Simulation summary

| Crystal | Space group | Case | Theory | Remark | Result |
|---|---|---|---|---|---|
| H3OBr | - | neutral Br vacancy in a sheet, 35-atom cell | LDA | doubtful | ionization energy 4.26 eV |
| MnAs2F12 | - | neutral fluorine vacancy (site 2 of 6) in a sheet, calculated in a cell of 45 atoms | LDA+U | - | net spin moment of the cell 14 μB; largest spin moment on one atom 4.547 μB |
| VCoPt14 | P4/mmm, no. 123 | neutral boron in an interstitial position, calculated in a cell of 32 atoms | BEEF-vdW | - | density of states within about 0.4 eV of the Fermi level 1.143 states/eV per atom; spin polarisation near the Fermi level -7.33 %; net spin moment of the cell 7.091 μB; largest spin moment on one atom 2.069 μB |
| Ni5Si | P-62m, no. 189 | silver-for-nickel substitution (next to 9 Ni and 3 Si), substitution level 1/30 | PBEsol | - | lattice constant a 4.270 Å; lattice constant c 4.005 Å; mean distance from the doped site to its 12 nearest neighbours 2.529 Å; change in volume per atom 1.873 % |